Computed values

r²SCAN run on Si2GeP3, free-standing 2D crystal finished: mixing enthalpy ΔH_mix with respect to GeP and SiP in the same 2D structure = 2.777 meV atom⁻¹
GGA-PBE run on Au3InGa2Sb2 [Pmm2, no. 25] finished: calculated density = 9.122 g/cc, ⟨dNN⟩ = 2.654 angstrom, a-axis length = 4.696 angstrom, b = 8.365 angstrom, lattice parameter c = 5.045 angstrom, In–neighbour distance averaged over the 4 closest atoms = 2.837 angstrom
GGA-PBE run on TaSiC2 [P3m1, no. 156], neutral vacancy on the C sublattice (V_C) (site 2 of 6), 36-site supercell finished: density of states within about 0.4 eV of the Fermi energy = 0.278 states/eV per atom
r2SCAN+D3(BJ) run on body-centered cubic Ag finished: computed bandgap = 0.0 eV; vs measured: Ag (Fm-3m): band gap 0 eV (a metal, no gap)